r2SCAN+rVV10 in VASP predicts that adsorbed pyridine on a clean GaSb(110) surface (molecular adsorption, coverage 0.63 nm⁻²) (remark: this method missed its lab check) has an adsorption energy (negative if bound) of -1.32 eV.

r2SCAN predicts that ruthenium monosilicide [Pm-3m] (one-dimensional strain normal to (111), laterally clamped) (remark: past the first instability in r2SCAN) has a shortest Si-Si distance (among the unstrained crystal's neighbours, at the highest stress) of 3.52 Å and a longest Si-Si distance (among the unstrained crystal's neighbours, at the highest stress) of 3.52 Å.

RPBE-D3//r2SCAN+rVV10 predicts that RuCp2 adsorbed on GaN(0001), with H on three in four of the top Ga atoms (molecular adsorption, coverage 0.95 nm⁻²) (remark: not checked against measurements; the slab has an unscreened polarization field; a bond of the surface opens) has an adsorption energy (negative if bound) of -0.70 eV.

r2SCAN gives a free-standing 1.51 nm diameter [001] nanowire of nickel monosilicide [Pnma] (periodic Ni42Si42 cell of 84 atoms, current parallel to the wire, at 300 K) (remark: not checked against measurements; partly reconstructed from the ideal cut) a ballistic conductance of 4.80 G₀, a ballistic conductance per cross-sectional area of 0.207 ×10¹⁵ S/m², a ratio to the bulk's ballistic conductance per area of 0.412 and a ratio to the bulk's conductivity (at the same constant relaxation time) of 0.102.

HSE06 gives Y_{Al}–Zn_{Al} in aluminum nitride (charge +1, spin 1, about C1 symmetry, nucleus: Al with 4 N at 1.87 to 1.91 Å, 4.61 Å from the atom with the most spin) (remark: the isotropic part lacks core polarization) an isotropic ²⁷Al hyperfine coupling a of -12.3 MHz and an axial ²⁷Al hyperfine coupling b (A∥ = a + 2b) of 0.56 MHz.

rev-vdW-DF2 predicts that the dissociation of adsorbed CH3CH2O into adsorbed CH3CHO and H on Ni(111) (remark: this method missed its lab check) has an activation barrier from the adsorbed reactant of 0.86 eV.

RPBE//rev-vdW-DF2 predicts that Al(CH3CH(CH2)CH3)F(ads) on NiAl(100) (Al-terminated) (remark: the same calculation in rev-vdW-DF2 missed its lab check) has a formation energy (against Al(s), CH4(g), HF(g) and H2(g)) of 0.74 eV.

r2SCAN molecular dynamics gives one impact of a neutral 25 eV Ar atom on α-cristobalite SiO2 (101) with 4.9 Q3 silanols/nm², after 2.5 HCl/nm² was added (incident along the normal, aimed at a point 0.1 Å from the highest Si atom, on a line that passes 1.16 Å from H 0.5 Å above the top and 0.81 Å from O 0.1 Å below the top, slab at 0 K, depths below the host's highest atom, negative above it) (remark: the total energy wasn't well conserved; one trajectory, not a mean) a gain in potential energy (at 1.2 fs) of -0.01 eV, a gain in potential energy (at 7.1 fs) of 0.02 eV, a gain in potential energy (at 13 fs) of 0.25 eV, a gain in potential energy (at 19 fs) of 1.63 eV, a gain in potential energy (at 26.3 fs) of 6.77 eV and a gain in potential energy (at 27.6 fs) of 7.08 eV.

HSE06+D3(BJ)//r2SCAN+rVV10 predicts that a 6-atom rhenium nucleus on the clean MgO(100) surface (unreacted with the surface) (remark: the same calculation in r2SCAN+rVV10 missed its lab check) has an energy of the heaped or upright form less the flat-lying form of -2.26 eV.

HSE06 on r2SCAN geometries gives an O atom (bonded to 2 Ga and 1 Zn at 1.86 to 1.98 Å) in non-crystalline In–Ga–Zn oxide with [In]:[Ga]:[Zn] = 1:2:1 (melt-quench model no. 7, without defects) (remark: such values missed their lab check; a learned potential made the glass) a quadrupole coupling C_Q of ¹⁷O of 5.60 MHz.

LAK on r2SCAN geometries gives a Ga atom (with a share of the trapped electrons; neighbours O at 1.91, 1.92, 2.10 and 2.17 Å; nearest metal Ga at 2.40 Å; 4.66 Å from the defect) at interstitial H (charge -1; as a hydroxyl; nearest metals Ga at 2.3 Å, Ga at 2.4 Å, Ga at 2.4 Å, Zn at 2.7 Å and Ga at 3.1 Å) in amorphous oxide of Ga and Zn in the atomic ratio 5:1 (remark: such values missed their lab check; a learned potential made the glass; metals trap two of the electrons; includes a lasting rearrangement of the glass) a quadrupole coupling C_Q of ⁷¹Ga of -32.5 MHz and a field-gradient asymmetry η of 0.27.

HSE06 predicts that N on Si's site with added H near the interface of nitrided SiO2 on 4H-SiC(11-20) (2.3 Å into the 4H-SiC from interface 1) (remark: one site in one model) has a net spin moment (charge state -1) of 1 μB and a largest Hirshfeld spin of one atom, on C (charge state -1) of 0.35 μB.

DD-PBE0 on HSE06 geometries gives Cu_{Zn}–Na_{Zn} in zinc(II) oxide (charge -1, spin 1/2, about Cs symmetry, nucleus: O with 3 Zn at 1.95 to 1.97 Å and 1 Cu at 2.00 Å, 2.0 Å from the atom with the most spin, mean of 2 alike) an isotropic ¹⁷O hyperfine coupling a of -18.4 MHz, an axial ¹⁷O hyperfine coupling b (A∥ = a + 2b) of -7.97 MHz, a quadrupole coupling eQVzz/h of ¹⁷O of -0.51 MHz and a net spin on the atom (in its Voronoi cell) of 0.041 electrons.

ωB97M-V//ωB97X-D3(BJ) predicts that the product complex of the gas-phase protolysis Nb((CH3)3CN)(N(CH3)2)3 + HI → Nb((CH3)3CN)(N(CH3)2)2I + HN(CH3)2 (singlet) (remark: not checked against measurements) has an enthalpy at 298 K relative to the separated reactants of -157.8 kJ/mol.

rev-vdW-DF2 predicts that the reaction Rh(EtCp)* + H* → Rh* + EtCpH* on Rh(100) (EtCpH: 1-ethylcyclopentadiene) (remark: this method puts whole depositions too far uphill) has a reaction energy (each species adsorbed separately) of 0.48 eV.

binary-encounter-Bethe (BEB) theory on G0W0 levels//ωB97X-D3(BJ) gives gaseous CH2FCF3 (name: 1,1,1,2-tetrafluoroethane) (remark: not checked against measurements) an electron energy at the peak of the ionization cross section of 113 eV.

rev-vdW-DF2 predicts that an adlayer of cod on Al/Cu-terminated θ-CuAl2(101) (1.88 nm² cell, cod: 1,5-cyclooctadiene) (remark: not checked against measurements; a forced packing, past saturation) has a mean adsorption energy per adsorbate (negative if bound) (4.3 per nm²) of 0.11 eV.

HSE06-D3(BJ)//r2SCAN+rVV10 predicts that the reaction O-H* + O-Y(OH)2* → (O)2Y(OH)* + H2O (condensation; following O-H* + YCp3 → O-Y(C5H5)2* + CpH and then O-Y(C5H5)2* + H2O → O-Y(C5H5)(OH)* + CpH and then O-Y(C5H5)(OH)* + H2O → O-Y(OH)2* + CpH; the grafted Y is bonded to one O and two OH of the surface) on hydroxylated α-Al2O3(0001), with 15.3 bridging OH per nm² (computational cell spanning 1.37 nm^2) has a computed gap of the thin slab with its surface states (before the step) of 5.43 eV, a highest occupied level of the slab (before the step, relative to vacuum) of -6.37 eV, a lowest unoccupied level of the slab (before the step, relative to vacuum) of -0.95 eV, a computed gap of the thin slab with its surface states (at the transition state) of 5.49 eV, a computed gap of the thin slab with its surface states (after the step, with any gaseous product gone) of 5.44 eV and a highest occupied level of the slab (after the step, with any gaseous product gone, relative to vacuum) of -6.47 eV.

DD-PBE0 on HSE06 geometries predicts that Ca_{Hf}–Zr_{Hf} in monoclinic hafnium dioxide (charge -1, spin 1/2, about C1 symmetry, nucleus: Ca with 7 O at 2.20 to 2.39 Å, part of the defect, 2.36 Å from the atom with the most spin) (remark: this charge is never the stable one; the isotropic part lacks core polarization) has an isotropic ⁴³Ca hyperfine coupling a of -9.19 MHz and an axial ⁴³Ca hyperfine coupling b (A∥ = a + 2b) of -2.45 MHz.

LAK on r2SCAN geometries gives ZnTe (F-43m) with Al on 6.25% of the Zn sites (1.1×10²¹ cm⁻³) (periodic array of neutral dopants, at the undoped r2SCAN+rVV10 lattice, no spin-orbit coupling) (remark: not checked against measurements) a shift of the valence band edge on doping (aligned at the host's cores) of -0.094 eV, a spectral weight kept by the valence band edge of 97 %, a share of the valence band edge on Al of 0.3 %, a shift of the conduction band edge on doping (aligned at the host's cores) of -0.117 eV, a spectral weight kept by the conduction band edge of 95 % and a share of the conduction band edge on Al of 6.0 %.

transition-state theory on RPBE with PBEsol's prefactor predicts that a single Hf adatom at a type-A step edge (square microfacet) of Ru(0001) (remark: the same calculation in r2SCAN+rVV10 missed its lab check on barriers) has a rate per path of hopping on the terrace (25 °C) of 1.1e+07 s⁻¹, a rate per path of hopping on the terrace (100 °C) of 1.2e+08 s⁻¹, a rate per path of hopping on the terrace (250 °C) of 1.9e+09 s⁻¹ and a rate per path of hopping on the terrace (400 °C) of 8.8e+09 s⁻¹.

rev-vdW-DF2 predicts that an ordered monolayer of the phosphonic acid C6H2F5O3P (R-PO(OH)2 → RPO3H* + ½ H2, R = pentafluorophenyl) on bare W(110) (4.04 molecules per nm², 2 per cell) (remark: this kind of calculation missed its lab check) has a monolayer thickness (from the uncoated surface's top atom to the molecules', not counting H) of 8.7 Å.

harmonic transition-state theory on r2SCAN+rVV10//rev-vdW-DF2 gives the reaction MoBr4* + H* → MoBr3* + HBr* on Si-terminated tetragonal MoSi2(112) precovered with 7.3 H per nm² (1.24 nm² cell) (remark: the same calculation in rev-vdW-DF2 missed its lab check on clean surfaces' barriers; the surface itself rearranges; the layer rearranges into a higher form than its reference, and a lower one may exist; only an estimate, as no saddle converged; may be too fast, as any rise to the separated fragments isn't counted) a log10 of the forward rate constant in s⁻¹ (200 °C, per site at unit coverages) of -8.7, a log10 of the forward rate constant in s⁻¹ (300 °C, per site at unit coverages) of -4.7 and a log10 of the forward rate constant in s⁻¹ (400 °C, per site at unit coverages) of -1.9.

r2SCAN on HSE06 geometries gives S on As's site next to a vacancy of Ga in zinc-blende GaAs [F-43m] (charge -1, spin 1/2, about Cs symmetry) a net spin on all the As atoms of 0.84 electrons, a net spin on all the Ga atoms of 0.15 electrons and a net spin on all the S atoms of 0.00 electrons.